rev-vdW-DF2 run on reaction Ni(Me-amd)* → Ni(CH3NC(CH3)NCH2)* + H* on Ni/Si-terminated NiSi(010) (axes b < a < c), Me-amd: N,N'-dimethylacetamidinate (remark: this method missed its lab check) finished: forward barrier E_a,fwd, referenced to the adsorbed reactant = 1.17 eV